Compound & Space group & Case & Theory & Remark & Result \\
\hline
ordered Mg0.125Zn0.875Se & F-43m, cubic & Bi_Zn defect, an ordered alloy, on the 4b site with 4 Se neighbours at a mean 2.47 Å, in the growth that favours it most, with chemical potentials relative to the elements of 0 eV for Bi and -0.99 eV for Zn & r2SCAN with HSE06 band edges + a polaron self-interaction correction & not checked against measurements & energy of formation for net charge 0 with the electron chemical potential at the VBM 1.85 eV \\
magnesium aluminate spinel & Fd-3m, cubic & Ta_Mg defect, in the growth that favours it most, with chemical potentials relative to the elements of 0 eV for Ta and -1.84 eV for Mg & r2SCAN with HSE06 band edges & an unsure finite-size correction; not checked against measurements & energy of formation for net charge +3 with the electron chemical potential at the VBM -9.27 eV; ΔHf (EF = E_VBM + Eg/2) 1.50 eV \\